{"formula": "NZr", "sg": "P6₃/mmc, no. 194", "case": "+1.6% biaxial strain in the (0001) plane", "xc": "DFT-r2SCAN", "remark": "doubtful", "average band velocity magnitude at E_F [10⁵ m/s]": 4.618}
{"formula": "BrCu₂N", "sg": "C2, no. 5", "xc": "DFT-PBEsol", "average band velocity magnitude at E_F [10⁵ m/s]": 2.138}
{"formula": "CGePb₂", "sg": "R3m, no. 160", "xc": "DFT-PBE", "remark": "doubtful", "average band velocity magnitude at E_F [10⁵ m/s]": 6.747}
{"formula": "L11 CuPt", "case": "+0.5% biaxial strain in the (0001) plane", "xc": "DFT-r2SCAN", "average band velocity magnitude at E_F [10⁵ m/s]": 7.907, "strain energy E_s [meV atom⁻¹]": 0.564, "average in-plane normal stress (+ tensile, − compressive) [GPa]": 1.850}
{"formula": "Cu₃In", "sg": "P3̄m1, no. 164", "case": "at 4 GPa", "xc": "DFT (LDA)", "average band velocity magnitude at E_F [10⁵ m/s]": 8.585}
{"formula": "AgGaSn", "sg": "I4mm, no. 107", "case": "+2% biaxial strain in the (001) plane, other dimensions held", "xc": "DFT-PBEsol", "remark": "doubtful", "average band velocity magnitude at E_F [10⁵ m/s]": 10.28, "strain energy E_s [meV atom⁻¹]": 6.806}
{"formula": "Se₂Zr", "sg": "Fm3̄m, no. 225", "xc": "rSCAN", "average band velocity magnitude at E_F [10⁵ m/s]": 3.251}
{"formula": "ordered Sn₀.₅Ge₀.₅", "sg": "Fm3̄m, no. 225", "xc": "DFT-PBEsol", "remark": "doubtful", "average band velocity magnitude at E_F [10⁵ m/s]": 13.92}